Calculated properties

compound	symmetry	system	theory	result
Y4HfN5	No. 87	(110)-oriented surface, 5.3 Å slab	DFT (LDA)	electronic DOS in a window of about ±0.2 eV centered on the Fermi energy 0.448 states/eV per atom
BaGeAs	No. 187	(11-20)-oriented surface, 18.3 Å slab	DFT (r2SCAN)	electronic DOS in a window of about ±0.2 eV centered on the Fermi energy 0.248 states/eV per atom
Ba6IrPt	No. 148	-	optB88-vdW	electronic DOS in a window of about ±0.2 eV centered on the Fermi energy 0.885 states/eV per atom
K2AlF6	-	thin film exposing the (10-10) face, around 10 Å in thickness, indices relative to the ordered structure's axes, outermost K exchanged for Rb	hybrid DFT (HSE06)	electronic DOS in a window of about ±0.2 eV centered on the Fermi energy 0.756 states/eV per atom
Ti2Ta	-	thin film exposing the (10-11) face, film thickness ~9 Å	DFT-PBEsol	electronic DOS in a window of about ±0.2 eV centered on the Fermi energy 1.847 states/eV per atom
Ta3V2C5	No. 12	-	r2SCAN+SOC	electronic DOS in a window of about ±0.2 eV centered on the Fermi energy 0.319 states/eV per atom
Ru3Rh2CoAl6	No. 71	(001)-oriented surface, 6.3 Å slab	DFT-PBEsol	electronic DOS in a window of about ±0.2 eV centered on the Fermi energy 0.727 states/eV per atom
CaNbRh2	No. 123	(110)-oriented surface, 4.4 Å slab	DFT (r2SCAN)	electronic DOS in a window of about ±0.2 eV centered on the Fermi energy 0.782 states/eV per atom
Ta5W4Pt	No. 123	-	SG4	electronic DOS in a window of about ±0.2 eV centered on the Fermi energy 0.709 states/eV per atom
Ti3FeIr2	P4/mmm	-	TASK	electronic DOS in a window of about ±0.2 eV centered on the Fermi energy 0.558 states/eV per atom
Cu2InFeSe4	No. 121	(100)-oriented surface, 8.5 Å slab	DFT (r2SCAN)	electronic DOS in a window of about ±0.2 eV centered on the Fermi energy 0.280 states/eV per atom; spin polarization P close to the Fermi level 77.50 %; highest spin moment of any atom 3.534 μ_B
NbCoGe	No. 62	(010)-oriented surface, 5.6 Å slab	hybrid DFT (HSE06)	electronic DOS in a window of about ±0.2 eV centered on the Fermi energy 0.780 states/eV per atom